Calculated properties

Compound	Case	Theory	Remark	Result
Si42C10O64 model of amorphous silicon oxycarbide containing 9 at.% carbon and no hydrogen	one Cl2 molecule, at rest in the lowest-energy site of one cell, centered 3.33 Å from the nearest atom of the pristine glass, shortest contact Cl–O 2.76 Å	r²SCAN+rVV10	the glass is a bond-switching model; for the intact gas, which may also react with the glass	total Bader charge of the molecule 0.00 e; guest molecule bond length 1.988 Å; largest atomic displacement u_max (glass atoms only) 0.02 Å; glass strain energy 0.01 eV
gas-phase reaction AlMe2(SH) → AlMe2 + SH	-	a collision-limit estimate on r²SCAN-D4//PBE0-D3(BJ)	not checked against measurements	upper-bound log10 k(p→∞) at 200 °C, with k in s⁻¹ -26.6; upper-bound log10 k(p→∞) at 300 °C, with k in s⁻¹ -18.9; upper-bound log10 k(p→∞) at 400 °C, with k in s⁻¹ -13.6
bare W(110)	reaction Mo(CO)6 → Mo(CO)5* + CO* at a full inhibitor layer of 1,2,4-triazole (bound by triazole → C2H3N3*; 2.7 per nm²), less one molecule per cell,, 1.48 nm² cell	optB88-vdW//r²SCAN+rVV10	not checked against measurements; an unconfirmed saddle	TS energy relative to separated reactants -3.63 eV; energy barrier with respect to the adsorbed state 0.68 eV; inhibitor-induced shift in transition-state energy (inhibited minus uninhibited surface, each at its best site) 0.87 eV
vacant N site near the interface of Si3N4 on both polar faces of GaN	6.0 Å into the GaN from interface 2, the N face, (000-1), of GaN against Si3N4, at a site bonded to 4 Ga, Fermi level at the VBM of GaN, against N2 molecules	DFT-HSE06	one site in one model; not checked against measurements	ΔE_f, charge state +3 0.43 eV; ΔE_f, charge state +2 0.77 eV; ΔE_f, charge state +1 1.07 eV; ΔE_f, charge state 0 4.16 eV; ΔE_f, charge state -1 7.35 eV
isolated neutral N–Rh diatomic system	state: lowest found, energy reference: free atoms	scalar-relativistic MP2	not checked against measurements; far from CCSD(T), as second order isn't enough	two-body interaction energy at 1.3 Å separation -1.234 eV; two-body interaction energy at 1.4 Å separation -4.240 eV; two-body interaction energy at 1.5 Å separation -5.665 eV
fluorinated monoclinic HfO2(001) surface with 7.6 bridging F atoms per nm²	O atom (bonded to Mo) of intact adsorbed MoO2Cl2, adsorption density 0.95 nm⁻²	r²SCAN ΔSCF on r²SCAN+rVV10 geometries	not checked against measurements; one of several forms of this termination; the surface is metastable, as it has a lower form; partly dissociated, with a bond stretched by over 18%	O 1s core-electron binding energy shift (ΔCEBE) relative to O bound to Mo in an isolated MoO2Cl2 molecule -1.02 eV; initial-state term of ΔE_B(O 1s) relative to O attached to Mo in MoO2Cl2 gas 0.39 eV; O 1s final-state shift (screening part only) vs. Mo-bonded O in MoO2Cl2(g) -1.41 eV
rearranged configuration of F- and NH-bearing amorphous Si3N4	recoil ejection of SiF from the surface, T = 0 K, supercell area 1.16 nm², one trajectory following a 16.52 eV outward normal recoil of the whole SiF species, with its Si atom 1.49 Å deeper than the topmost atom and 3 Si–N bonds to the surface	r²SCAN molecular dynamics	a learned potential made the glass	restoring force on the SiF group at t = 6.61 fs 7.73 eV/Å; restoring force on the SiF group at t = 13.58 fs 9.27 eV/Å; restoring force on the SiF group at t = 22.93 fs 5.33 eV/Å; restoring force on the SiF group at t = 33.41 fs 2.37 eV/Å; restoring force on the SiF group at t = 46.91 fs 1.89 eV/Å; restoring force on the SiF group at t = 63.41 fs 1.59 eV/Å
Mo4 adsorbed on NH2-terminated α-cristobalite SiO2(101) with 4.9 groups per nm²	lowest total energy among the structures sampled, no cluster-surface reaction	r²SCAN+rVV10	this method missed its lab check; may include a change of the surface itself; rests on an intact structure that is metastable against reacting with the surface; the program warned about an electronic state; the surface is metastable, as it has a lower form	dissociation energy for loss of one atom as an isolated adatom 3.37 eV